First-principles data

Crystal; Space group; Case; Theory; Result
Cl1 N2 Sr2; C2/c; -3% equibiaxial strain in (001), other strain components zero; GGA-PBEsol; "density of states within about 0.2 eV of the Fermi level 0.431 states/eV per atom; energy relative to the unstrained cell 13.78 meV/atom; mean in-plane stress, positive in tension -4.162 GPa"
La3 Ru1 Sb1; Pm-3m; -; optB88-vdW; density of states within about 0.2 eV of the Fermi level 0.920 states/eV per atom
ordered ZrIn0.5Al0.5; P4/mmm; -1% equibiaxial strain in (100); TASK; "density of states within about 0.2 eV of the Fermi level 0.576 states/eV per atom; mean Fermi velocity 4.593 10⁵ m/s"
As1 Ge1 Nb1; P4/nmm; -; LDA (VWN); density of states within about 0.2 eV of the Fermi level 0.324 states/eV per atom